Calculated properties

Nb5W (P4/mmm) was studied in MACE-MPA-0 (machine-learned potential), where its elastic stiffness constant C11 equals 310.6 GPa, its elastic stiffness constant C12 equals 138.9 GPa, its elastic stiffness constant C13 equals 127.3 GPa, its elastic stiffness constant C33 equals 284.5 GPa and its elastic stiffness constant C44 equals -3.73 GPa. RuInF6 (R-3m) was studied in SevenNet-l3i5 (machine-learned potential) (remark: not the ground state), where its elastic stiffness constant C11 equals 18.24 GPa, its elastic stiffness constant C12 equals 12.62 GPa, its elastic stiffness constant C13 equals 7.00 GPa, its elastic stiffness constant C33 equals 24.88 GPa and its elastic stiffness constant C44 equals 4.04 GPa. Within SevenNet-0 (machine-learned potential), LaNbS4 (I41/a) (remark: doubtful: the cell is unstable against strain in DFT) is found to have an elastic stiffness constant C11 of 77.03 GPa, an elastic stiffness constant C12 of 47.64 GPa, an elastic stiffness constant C13 of 40.62 GPa, an elastic stiffness constant C33 of 66.92 GPa and an elastic stiffness constant C44 of 12.92 GPa. Co4Au5In (P4/mmm) was studied in MACE-MPA-0 (machine-learned potential), where its elastic stiffness constant C11 equals 149.8 GPa, its elastic stiffness constant C12 equals 101.8 GPa, its elastic stiffness constant C13 equals 114.1 GPa, its elastic stiffness constant C33 equals 132.8 GPa and its elastic stiffness constant C44 equals -2.18 GPa. Within hybrid DFT (HSE06), cuprous oxide (Fm-3m) (remark: doubtful: the cell is unstable against strain in DFT) is found to have an elastic stiffness constant C11 of 165.6 GPa, an elastic stiffness constant C12 of 102.2 GPa and an elastic stiffness constant C44 of -3.80 GPa. Within SevenNet-l3i5 (machine-learned potential), HfTi3Ge2 (P-3m1) is found to have an elastic stiffness constant C11 of 124.3 GPa, an elastic stiffness constant C12 of 163.0 GPa, an elastic stiffness constant C13 of 72.76 GPa, an elastic stiffness constant C33 of 267.2 GPa and an elastic stiffness constant C44 of 18.97 GPa. Within PET-OMat-S (machine-learned potential), titanium carbide (P-6m2) (on the lattice of MoC) is found to have an elastic stiffness constant C11 of 385.1 GPa, an elastic stiffness constant C12 of 174.7 GPa, an elastic stiffness constant C13 of 131.5 GPa, an elastic stiffness constant C33 of 506.3 GPa and an elastic stiffness constant C44 of -17.67 GPa. Within MACE-MPA-0+D3(BJ) (machine-learned potential), COSe (R3m) is found to have an elastic stiffness constant C11 of 10.46 GPa, an elastic stiffness constant C12 of 8.22 GPa, an elastic stiffness constant C13 of 5.16 GPa, an elastic stiffness constant C33 of 21.48 GPa and an elastic stiffness constant C44 of 1.61 GPa. ZrGeSi4N8 (I-4) was studied in BEEF-vdW (remark: doubtful: the cell is unstable against strain in DFT), where its elastic stiffness constant C11 equals 235.6 GPa, its elastic stiffness constant C12 equals 257.6 GPa, its elastic stiffness constant C13 equals 164.1 GPa, its elastic stiffness constant C33 equals 208.6 GPa and its elastic stiffness constant C44 equals 120.3 GPa. Within SevenNet-l3i5 (machine-learned potential), V8Pt (I4/mmm) is found to have an elastic stiffness constant C11 of 223.6 GPa, an elastic stiffness constant C12 of 157.6 GPa, an elastic stiffness constant C13 of 153.1 GPa, an elastic stiffness constant C33 of 220.7 GPa and an elastic stiffness constant C44 of 41.81 GPa. Within PET-OMat-S (machine-learned potential), Ga4B3N6As (R3m) is found to have an elastic stiffness constant C11 of 74.80 GPa, an elastic stiffness constant C12 of 336.2 GPa, an elastic stiffness constant C13 of 92.56 GPa, an elastic stiffness constant C33 of 421.6 GPa and an elastic stiffness constant C44 of -4.55 GPa. Within DFT (r2SCAN), K2CdSiS4 (I-42m) (remark: doubtful: the cell is unstable against strain in DFT) is found to have an elastic stiffness constant C11 of 41.29 GPa, an elastic stiffness constant C12 of 35.37 GPa, an elastic stiffness constant C13 of 24.97 GPa, an elastic stiffness constant C33 of 77.74 GPa and an elastic stiffness constant C44 of -23.96 GPa.